DFT results

Calculations on TlO(OH) (P21/c) with r2SCAN+rVV10 yield a computed Eg of 0.4 eV.
With r2SCAN meta-GGA, we obtain for CaY6ThC10 (Pm) a density of 5.19 g/cm3, a ΔE vs. competing phases of 34 meV per atom and an atomization energy per atom of 6.46 eV per atom.
With r2SCAN meta-GGA, we obtain for KTl3MnV2TeO12 (P1, #1) a density of 5.80 g/cm3, a ΔE vs. competing phases of 27 meV per atom and an atomization energy per atom of 4.62 eV per atom.
Calculations on Pb3O2(OH)2 (P-421c, #114) with vdW-DF-cx yield an atomic volume of 16 Å³/atom.
With r2SCAN meta-GGA, we obtain for a (0 1 0)-oriented surface of Ag2BiBrClF3 (P-1, #2) (remark: perhaps lowered by a distortion) a specific surface energy of 0.2 J m-2.
With r2SCAN meta-GGA, we obtain for Sc3ON2 (Immm, #71) a net spin moment of 0.0 Bohr magnetons per atom.
Calculations on a (10-12)-oriented surface of LaBeGe (P63/mmc, #194) with RPBE yield a ΔE_C (RPBE) of 2.22 eV.
With r2SCAN meta-GGA, we obtain for La2Pd2Pb (P4/mbm, #127) a modulus of elasticity in shear of 28 GPa and an elastic modulus (E) of 75 GPa.
With r2SCAN+rVV10, we obtain for Cs2S2 (Pbam, #55) a computed Eg of 2.1 eV.
Calculations on La3As2S (Immm, #71) with r2SCAN meta-GGA yield an atomic volume of 28 Å³/atom.
With r2SCAN+rVV10, we obtain for TlDyP2Se6 (P21, #4) (remark: 4f moments left out) a net spin moment of 0.0 Bohr magnetons per atom.
Calculations on a (3 1 0)-oriented surface of Ni3PtN (Pm-3m, #221) with r2SCAN meta-GGA yield a specific surface energy of 1.9 J m-2.
Calculations on a (1 0 0)-oriented surface of HoOF (Pnma, #62) with r2SCAN meta-GGA yield a specific surface energy of 1.0 J m-2.
Calculations on Ga20Sn5O39Te (Cm) with r2SCANh yield a ΔEf of -2.0 eV per atom.
With r2SCAN meta-GGA, we obtain for WFeAl2Si2 (Pmma, #51) an atomic volume of 13 Å³/atom.
Experimentally, Lu2Si2O7 (thortveitite type, monoclinic, C2/m) has a density of 6.23 g/cm³. Calculations on Lu2Si2O7 (P43212, #96) with r2SCAN meta-GGA yield a density of 6.70 g/cm3, a ΔE vs. competing phases of 9 meV per atom and an atomization energy per atom of 6.92 eV per atom.
With optB86b-vdW, we obtain for Ru11BrClO47 (P1, #1) an atomic volume of 16 Å³/atom.
With r2SCAN meta-GGA, we obtain for a neutral oxygen monovacancy in dolomite-type CaSn(BO3)2 (under oxygen-rich conditions) a formation energy of 5.5 eV.
With r2SCAN meta-GGA, we obtain for NaBa3SiS3 (Pban, #50) an atomic volume of 31 Å³/atom.
Calculations on Mg2Sc7InTiTe14Se2 (R3m, #160) with HSE06 hybrid DFT yield a computed minimum direct band gap of 0.70 eV.
With r2SCAN meta-GGA, we obtain for TaMoN2 (Pnma, #62) a ΔEf of -0.9 eV per atom.
Calculations on Ba2EuReO6 (Fm-3m, #225) with r2SCAN meta-GGA yield a maximum on-site magnetic moment of 6.29 μ_B, a magnetization of 0.61 T, an abs(P(EF)) of 100 % and a lowest energy among non-FM spin configurations, referenced to FM of 4 meV per magnetic atom.
Calculations on K2SeCl4 (I4/mmm, #139) with r2SCAN+rVV10 yield an atomic volume of 29 Å³/atom.
Calculations on NaBiTe2 (R-3m) with HSE06 with spin-orbit coupling yield an Eg,dir − Eg (HSE06+SOC) of 0.12 eV and an Eg(HSE06) − Eg(HSE06+SOC) of 0.82 eV.